DFT results

At the r2SCAN level, InAlP2 (P-4m2) with O on 1.56% of the P sites (3.4×10²⁰ cm⁻³) (ordered alloy, periodic array of neutral dopants, at the undoped r2SCAN lattice, no spin-orbit coupling) (remark: not checked against measurements; one dopant per cell can't show mixed charge states) shows a number of free carriers per dopant in the host's bands of 0.00.

At the r2SCAN level, anatase TiO2:Sn (I41/amd) with Sn_Ti on 1.56% of Ti sites, 4.6×10²⁰ cm⁻³ (periodic array of neutral dopants, at the undoped r2SCAN lattice, no spin-orbit coupling) (remark: not checked against measurements) shows a number of free carriers per dopant in the host's bands of 0.00.